* single WS2 layer on BcB sites between two MoS2 layers on AbA sites, stacking written from the bottom layer up, anion sites capitalized, lattice mismatch fully accommodated by strain: r2SCAN+rVV10 (remark: not checked against measurements) electron transfer upward from layer 1 to layer 2 0.69 ×10¹² cm⁻², electron transfer upward from layer 2 to layer 3 -0.69 ×10¹² cm⁻²
* a stack of WSe2, MoSe2 and WSe2 (bottom to top) in AbA BaB AbA stacking, sites lettered from the bottom, anions in capitals, strained to a common lattice: r2SCAN+rVV10 (remark: not checked against measurements) electron transfer upward from layer 1 to layer 2 0.94 ×10¹² cm⁻², electron transfer upward from layer 2 to layer 3 -0.94 ×10¹² cm⁻²